First-principles data

1. SmTiO3Cl in C2/m, (010) surface, ending in SmTiO3Cl over SmTiO3Cl, from the bulk band edges: HSE06 (remark: 4f levels left out) electron affinity 2.65 eV
2. HfSe₁.₈₅₂O₀.₁₄₈ in P3̄m1, random substitutional alloy: r²SCAN+rVV10 (remark: The cell didn't keep the structure that is given, since its atoms moved up to 0.9 Å from their sites, so its values are those of a distorted form) mean lengths of the given structures bonds (Hf–Se) 2.67 Å, mean lengths of the given structures bonds (Hf–O) 2.11 Å